Computed values

A (010) slab of LiZrNbCu in Pmm2, orthorhombic (19.5 Å film) was studied in r2SCAN, where its vacuum work function equals 3.94 eV. A neutral V_Li center in Heusler LiPd2Ge (32-atom cell) was studied in r2SCAN, where its electronic density of states near the Fermi level (within about 0.4 eV) equals 0.460 states/eV per atom. Within r2SCAN, ordered Sn0.5Ge0.5O2 in P-421m, tetragonal is found to have a mean atomic volume of 10.7 Å³ per atom. The (100) surface of Mg3F2Br4 in I4/mmm (3.9 Å film) was studied in PET-MAD-S 1.6 (machine-learned potential), where its E_surf equals 0.34 J/m².